DFT results

a free-standing (100) film of 8 cation layers cut from cubic (Fm-3m) ZrO2 (bare, held to its symmetry) was studied in r²SCAN+rVV10 (remark: not checked against measurements; keeps its phase only while its symmetry is held), where its out-of-plane distance between metal-ion layers 1 and 2, numbered from each free surface and averaged over the two equals 2.472 angstrom, its out-of-plane distance between metal-ion layers 2 and 3, numbered from each free surface and averaged over the two equals 2.561 angstrom, its out-of-plane distance between metal-ion layers 3 and 4, numbered from each free surface and averaged over the two equals 2.537 angstrom and its out-of-plane distance between metal-ion layers 4 and 5, numbered from each free surface and averaged over the two equals 2.541 angstrom. Substitutional Cl in metallic rhodium (space group Fm-3m) was studied in DFT (PBEsol) (remark: not checked against measurements), where its formation energy relative to the most stable Cl site equals 0.00 eV. The reaction Cl* + H* → HCl(g) (recombinative desorption) at the two atoms of one dimer (Si-Cl and Si-H) on Si(001)-2×1 with H background coverage around the reaction site and one Sn surface atom at the nearest like site not bonded to that site (lateral cell area of 2.36 nm²) was studied in r²SCAN+rVV10, where its ZPE contribution to the reaction energy, taken to the separated products equals -0.08 eV. the tetragonal (P42/nmc) phase of HfO2 doped with Mg on 3.12% of cation sites, with 1.56% of the O sites vacant for charge compensation (epitaxially strained to the (001) plane of the polar phase at +1% biaxial strain, in its own lowest-energy orientation, single Hf31MgO63 SQS) was studied in r²SCAN+rVV10 (remark: the tetragonal cell is distorted, and is tetragonal only on average), where its mean qB(Mg) equals 1.76 e, its mean qB(Hf) equals 2.73 e and its mean qB(O) equals -1.37 e. Within ωB97M-V//ωB97X-D3(BJ), an intermediate of the gas-phase addition Ta((CH3)3CN)(N(CH3)2)3 + BH3 → TaH(BH2NC(CH3)3)(N(CH3)2)3 (singlet, with both the old and the new bonds) (remark: not checked against measurements) is found to have a 298 K enthalpy referenced to the isolated reactants of -171.5 kJ mol⁻¹. Within r²SCAN+rVV10, the band of the bend of OH bonded to two Al (the highest in wavenumber of 6 such; one mode per cell) on amorphous Al2O3 with 7.2 OH per nm² (1.1 nm² cell) (remark: such values missed their lab check in r2SCAN+rVV10; one small patch, and a learned potential made the glass) is found to have a harmonic vibrational wavenumber ν̃ of 1120 1/cm and a harmonic frequency of the deuterated isotopologue (D replacing H) of 843 1/cm. Within B2GP-PLYP-D3(BJ)//ωB97X-D3(BJ), dissociative electron attachment to gas-phase Co(SiCl3)(CO) forming SiCl3⁻ and Co(CO) (remark: not checked against measurements) is found to have a thermodynamic threshold (T = 0 K) of 0.38 eV. Within transition-state theory on r²SCAN+rVV10, the reaction Mo(NtBu)2(NMe2)2 → Mo(NtBu)2(NMe2)* + NMe2* (Mo(NtBu)2(NMe2)2 = bis(tert-butylimido)bis(dimethylamido)molybdenum) at a full inhibitor layer of aniline (bound by aniline → C6H6N* + ½ H2; 4.5 per nm²) on clean (100)-oriented TiN surface (surface cell area 1.78 nm², p = 10 Pa) (remark: not checked against measurements; from a constrained structure, not a true saddle; with estimated vibrations) is found to have a log10 of the fraction of impinging molecules that react at 250 °C of -57.8. Within PBE0-D3(BJ)//ωB97X-D3(BJ), dissociative electron attachment to gas-phase Si3Cl8 forming SiCl3⁻ and Si(SiCl3)Cl2 (parent molecule: octachlorotrisilane) (remark: not checked against measurements) is found to have a thermodynamic threshold (T = 0 K) of 0.31 eV. Si self-diffusion along the Σ5 (310)[001] symmetric tilt grain boundary in diamond-cubic Si (charge state q = 0) was studied in DD-PBE0 (remark: not checked against measurements; a lower path may exist), where its Em^vac along [1-30] for Si equals 1.57 eV, its Em of the Si self-interstitial along [001] equals 0.62 eV and its Em of the Si self-interstitial along [1-30] equals 0.42 eV. gaseous Rh(CO) (name: carbonylrhodium) was studied in ωB97M-V//ωB97X-D3(BJ), where its rhodium 4d content of the orbital vacated by vertical electron removal equals 62 %, its rhodium 5s content of the orbital vacated by vertical electron removal equals 26 %, its carbon 2s content of the orbital vacated by vertical electron removal equals 5 % and its RMS radius of the orbital vacated by vertical ionization equals 1.4 angstrom. Within r²SCAN+rVV10, the tetragonal (P42/nmc) phase of HfO2 doped with Sc on 12.5% of cation sites, with 3.12% of the O sites vacant for charge compensation (zero pressure, one Hf28Sc4O62 SQS) (remark: this method missed its lab check; the tetragonal cell is distorted, and is tetragonal only on average) is found to have an E − E_Pca2_1 of 12.3 meV per formula unit. Within r²SCAN+rVV10, a pseudomorphic Pd overlayer on Ir(110) (3 ML thick) is found to have an electron work function of 4.83 eV, a nearest-neighbour distance between first-layer atoms and substrate Ir atoms of 2.71 angstrom, a net Bader charge per atom of the first layer of 0.03 e, an unsigned Hirshfeld spin moment per atom in the outermost layer of 0.01 Bohr magnetons and a d-band center of the topmost atomic layer (EF = 0) of -1.71 eV. Within r2SCAN meta-GGA, K on the Hf site (KHf) in polar orthorhombic HfO2 (space group Pca21, orthorhombic) is found to have a no. of unpaired e⁻ (charge -1) of 0.0, a no. of unpaired e⁻ (charge -2) of 1 and a no. of unpaired e⁻ (charge -3) of 0.0. The O self-interstitial (O_i) in bixbyite In2O3 (space group Ia-3, cubic) (charge +1, spin 1/2, about C1 symmetry, nucleus: In with 6 O at 2.12 to 2.24 Å, 4.62 Å from the atom with the most spin) was studied in PBEsol on HSE06 geometries (remark: the isotropic part lacks core polarization), where its ¹¹⁵In isotropic hyperfine constant equals -9.00 MHz and its b(¹¹⁵In) (A∥ = a + 2b) equals 0.35 MHz. Ir_6 cluster on the clean ZrN(100) surface (no chemical reaction with the support) was studied in r²SCAN+rVV10 (remark: this method missed its lab check; the program warned about an electronic state; the flat form isn't level), where its energy of the heaped or upright form less the flat-lying form equals -1.02 eV.